Li3 S4 Sb1 in Pmn21; r2SCANh; theoretical smallest valence-to-conduction band separation at the same k-point 3.40 eV; crystallographic density Dx 2.57 g/cm³; energy relative to competing phases -36 meV per atom
Mg3 Nb1 O5 in P1; r²SCAN; theoretical smallest valence-to-conduction band separation at the same k-point 1.61 eV
Ba2 Hf1 N5 Re1 in Pbcn; r²SCAN; theoretical smallest valence-to-conduction band separation at the same k-point 2.11 eV
FeMoO3 in P-1; r2SCAN+U; theoretical smallest valence-to-conduction band separation at the same k-point 1.05 eV